DFT results

compound	case	theory	remark	⟨ICOHP⟩ of intact Si–N back bonds, before modification, surface Si sites taking up 1 added F [eV]	mean ICOHP per intact Si–N back bond in the modified surface, surface Si carrying 1 added F [eV]
β-Si3N4(0001) terminated by 6.0 NH2 and 6.0 NH per nm², after substitution of 6.0 NH2 per nm² by F	1.50 nm² surface cell	r2SCAN+rVV10	from a provisional projection	-8.21	-8.37